Simulation summary

Ni2PdSb6 in P-31m; r2SCAN+rVV10; formation energy per atom -0.2 eV per atom
PdGe32Si31 in P-43m; DFT (r2SCAN); formation energy per atom 0.0 eV per atom